Crystal; Space group; Case; Theory; Remark; Result
Ge2 Nb1; I4/mmm; -; r²SCAN; -; volume 16.2 Å³/atom
As2 In4 N1 Sb1; I-4; -; LDA; -; lowest optical phonon at the zone centre (negative if imaginary) 49.13 cm⁻¹
Rh1 Ti1; Cmmm; -; GGA-PBEsol; -; "density of states within about 0.4 eV of the Fermi level 0.972 states/eV per atom; Drude plasma energy (mean over directions) 5.034 eV; resistivity times mean free path, ρλ (mean over directions) 7.612 10⁻¹⁶ Ω m²"
Cs1 K1 Mg4 Rb2 Sb4; I4mm; -; PBEsol+D3(BJ); -; "hole mass (harmonic mean over directions) 0.470 m_e; energy of mixing from CsRbMg2Sb2 and KRbMg2Sb2 in the P4mm structure 1.737 meV/atom"
Ag1 Cu2 Sb1 Se4; I-42m; on the lattice of AgCu2PSe4; LDA; -; computed band gap 0.00 eV
Ag2 Ga1 Y3; P4/mmm; -; GGA-PBEsol; without LO-TO splitting; highest zone-center phonon frequency 156 cm-1
Li2 Na1 S1 Se3 Ta1; Cm; -; r²SCAN; -; formation energy -1.21 eV/atom
Ga5 La1 Ni1; P4/mmm; -; HSE03; -; bulk modulus 78 GPa
Cd2 Ge1 P4 Sn1; I-4; +2.4% biaxial strain in the (100) plane; r²SCAN; -; lowest optical phonon at the zone centre (negative if imaginary) 63.05 cm⁻¹
MoVB4; Immm; -; r²SCAN; -; "density of states within about 0.2 eV of the Fermi level 0.415 states/eV per atom; Drude plasma energy (mean over directions) 6.286 eV; resistivity times mean free path, ρλ (mean over directions) 7.160 10⁻¹⁶ Ω m²"
Sr2ZrO3F2; P4/nmm; -; GGA-PBEsol; -; hole mass (harmonic mean over directions) 1.581 m_e
Ca2 Hf1 Se4; I4/mmm; -; HSE12; -; computed band gap 0.77 eV